compound & symmetry & method & result \\
\hline
RhPt3Sn2 & Pmc21 & r²SCAN & unscreened Drude ħω_p 3.55 eV; minimum principal-axis bare plasma energy ħω_p,min 2.76 eV; localised surface plasmon Q factor (−ε$_1$/ε$_2$) for 633 nm light 0.11; solar absorptance α$_s$ (opaque) 41 %; visible light transmittance of a 10 nm film 23 %; spectral width of the hyperbolic regime 0.00 eV \\
C$_9$H$_6$N$_3$O$_7$Tb & P$\bar{1}$ & r2SCAN+rVV10 & hole eff. mass (20° from [01$\bar{1}$]) 4.5 m0; hole eff. mass (13° from [110]) 16 m0; hole eff. mass (14° from [1$\bar{1}$$\bar{1}$]) 46 m0 \\
Ba$_6$PS$_2$At$_3$ & C2/m & r2SCAN+rVV10 & electronic density of states N(E$_F$) with SO coupling 0.46 per eV per atom \\
AuAgRhY & Pmmm & r²SCAN & ρλ product along the least favorable axis 40.7 ×10⁻¹⁶ Ω m² \\
LiKCs$_2$Se$_2$ & Ibam & HSE06 & calculated band gap 3.14 eV \\
AuPd$_2$Fe$_2$ & C2/m & r²SCAN & shear modulus of elasticity 47.7 GPa; E-modulus 131 GPa; Poisson ratio 0.37; D$_{calc}$ 11.9 g/cm3; hydrostatic bulk modulus 169 GPa; universal anisotropy index (5G_V/G$_R$ + K$_V$/K$_R$ − 6) 4.2 \\
Y$_4$SbAsSe$_2$ & P2/m & r2SCAN+rVV10 & electronic DOS at the Fermi energy 0.36 per eV per atom \\
SnCuTi$_4$C$_2$ & P$\bar{6}$m2 & r²SCAN & CIELAB lightness L* 74; redness (a*) 3; colour coordinate b* 0.00; C* value in CIELAB color space 4 \\
ZnNiCa & C2/m & r²SCAN & spectral width of the hyperbolic regime 0.00 eV; average interband contribution to Im(ε) in the 800–2500 nm range 32 \\
VAgI$_4$ & C2/m & r2SCAN+U+rVV10 & magnetic polarization J 0.12 T; spin polarization ratio at the Fermi level 94 % \\
Cu3ZnMn4O12 & Im-3 & r2SCAN+U & d$_{NN}$(Mn–O) 1.89 Å; d$_{NN}$(Cu–O) 1.92 Å; d$_{NN}$(Zn–O) 2.50 Å \\
CaNiSi2 & Cmcm & r²SCAN & volume per atom 16.7 Å³ per atom \\
In$_7$Au & Fm$\bar{3}$m & r²SCAN & d$_{NN}$(Au–In) 3.27 Å; shortest In–In distance 3.27 Å \\
Zn$_2$Rh$_2$Si & P4/mbm & r²SCAN & rhodium 4d density of states at the Fermi energy per eV per rhodium atom 0.51; zinc 3d density of states at the Fermi energy per eV per zinc atom 0.007; silicon 3p density of states at the Fermi energy per eV per silicon atom 0.34 \\
SrAg4In & F-43m & r²SCAN & bulk modulus B$_0$ 68 GPa \\
Rb3HClF & P21/m & r2SCAN+rVV10 & calculated band gap 3.79 eV \\
Ga$_2$NiAc & Cmmm & r²SCAN & position of the reflectivity dip 460 nm; minimum reflectance of the dip 42 % \\
Sc$_2$YSe$_4$ & Cmcm & r²SCAN & reflectivity at 450 nm 29 %; reflectivity at 550 nm 21 %; reflectivity at 633 nm 18 %; reflectivity at 650 nm 17 % \\
KNpN2 & C2/m & r²SCAN & per-atom electron population of the occupied K(3p) states 6.0; normalized first moment of the occupied K 3p projected density of states about the VBM -14.71 eV; per-atom electron population of the occupied Np(6d) states 1.8; normalized first moment of the occupied Np 6d projected density of states about the VBM -3.25 eV; per-atom electron population of the occupied Np(5f) states 4.0; normalized first moment of the occupied Np 5f projected density of states about the VBM -0.96 eV \\
Zr$_6$BSb$_2$ & P$\bar{6}$2m & r²SCAN & ρλ product along the least favorable axis 128 ×10⁻¹⁶ Ω m² \\
Al$_{15}$Ga$_4$Zn & P4/mmm & r²SCAN & zinc 3d density of states at the Fermi energy per eV per zinc atom 0.018; gallium 4s density of states at the Fermi energy per eV per gallium atom 0.11; gallium 4p density of states at the Fermi energy per eV per gallium atom 0.21; aluminum 3p density of states at the Fermi energy per eV per aluminum atom 0.22 \\
UON & Pnma & r²SCAN & E$_{form}$ -2.62 eV atom⁻¹ \\
Au$_3$Zr$_2$ & P4/nmm & r²SCAN & plasma energy 3.00 eV; Fermi velocity v$_F$ (rms) 4.00 ×10⁵ m/s; ρ·λ 24.3 ×10⁻¹⁶ Ω m²; minimum plasma frequency 1.63 eV; maximum plasma frequency 3.49 eV; figure of merit ρλ along the optimal transport axis 17.9 ×10⁻¹⁶ Ω m² \\
CaScTe2 & R-3m & r2SCAN+rVV10 & electronic DOS at the Fermi energy 0.56 per eV per atom \\
AuCu$_3$Y$_2$Ge$_4$ & P$\bar{4}$m2 & r²SCAN & CIELAB lightness L* 78; redness (a*) 2; colour coordinate b* -1; C* value in CIELAB color space 2 \\
Y$_5$S$_4$ & R$\bar{3}$m & HSE06 & magnitude of the largest Y magnetic moment within atomic spheres 0.12 Bohr magnetons \\
Pt3Cu3Ga2 & Pmmm & r²SCAN & electric field gradient V$_{zz}$ at Ga 2.49 ×10²¹ V/m²; asymmetry parameter of the electric field gradient at Ga 0.23; magnitude of e²qQ/h at the Ga site 10.3 MHz; maximum gallium nuclear quadrupole resonance (NQR) frequency 5.20 MHz \\
PdMg$_{16}$La$_2$ & R3m & r²SCAN & lanthanum 5d density of states at the Fermi energy per eV per lanthanum atom 1.72; lanthanum 4f density of states at the Fermi energy per eV per lanthanum atom 0.11; palladium 4d density of states at the Fermi energy per eV per palladium atom 0.16 \\
TaY$_2$Ca$_3$N$_6$ & C2/m & r²SCAN & hydrostatic bulk modulus 149 GPa \\
Fe$_3$V$_5$ & P4/mmm & r²SCAN & volume per atom 12.8 Å³ per atom \\
AlPtRh$_2$ & Cmmm & r²SCAN & plasma energy 6.78 eV; Fermi velocity v$_F$ (rms) 6.04 ×10⁵ m/s; ρ·λ 6.70 ×10⁻¹⁶ Ω m²; minimum plasma frequency 5.99 eV; maximum plasma frequency 7.67 eV; figure of merit ρλ along the optimal transport axis 4.90 ×10⁻¹⁶ Ω m² \\
Sc$_2$LaSe$_4$ & Cmcm & r²SCAN & mean Bader atomic volume of lanthanum 21.8 Å³; mean Bader atomic volume of scandium 11.2 Å³; mean Bader atomic volume of selenium 31.5 Å³ \\